Calculated properties

At the r2SCAN+U level, Mn₃Fe₃W₂O₁₂ (space group P1) shows a ρ of 6.53 g/cc and an E_hull (compound itself excluded from the hull) of 40 meV atom⁻¹.

At the r2SCAN level, BaY₂BeO₅ (space group I4/mcm) shows a theoretical VBM–CBM gap of 4.37 eV.

According to PBE, Ta3Fe2OsSb3 (space group Imm2) has a ρ of 12.07 g/cc, an E_hull (compound itself excluded from the hull) of 19 meV atom⁻¹ and a crystal binding energy relative to isolated atoms of 5.88 eV/atom.

According to DD-r2SCANH with spin-orbit coupling, CuSiB₆ (space group Aea2) has a theoretical VBM–CBM gap of 1.63 eV.

According to r2SCAN, Na₂IrO₄ (space group P2/c) has a largest atom-resolved magnetic moment of 0.92 Bohr magnetons, a saturation magnetisation μ_0M_s of 0.00 T and a ferromagnetic stabilization energy relative to the lowest competing magnetic order of -150 meV per magnetic atom.

According to r2SCAN+rVV10, Na2EuS2 (space group P-3m1) has an average volume per atom of 23.6 A^3/atom.

At the r2SCAN level, RbAlSe₂ (space group C2/c) shows a high-frequency dielectric constant ε_∞ (r2SCAN) of 3.78.

According to r2SCAN+U, Ba₄Fe₄O₉ (space group P2/m) has an E_f of -2.26 eV/atom.

At the PBE level, KMnBr₂Cl₂ (space group R3) shows a ρ of 2.54 g/cc, an E_hull (compound itself excluded from the hull) of 16 meV atom⁻¹ and a crystal binding energy relative to isolated atoms of 2.93 eV/atom.

According to r2SCAN, NaRuAs (space group P2₁/c) has a ρ of 5.91 g/cc, an E_hull (compound itself excluded from the hull) of 276 meV atom⁻¹, a crystal binding energy relative to isolated atoms of 3.64 eV/atom and a density of states at the Fermi level of 0.15 per eV per atom.

At the HSE06 level, LiMg₃GaO₅ (space group C2/m) shows an E_f of -2.50 eV/atom.

According to r2SCAN+rVV10, Mn₃Cd₃As₂Te₃ (space group Imm2) has a ρ of 5.58 g/cc, an E_hull (compound itself excluded from the hull) of 54 meV atom⁻¹ and a crystal binding energy relative to isolated atoms of 2.96 eV/atom.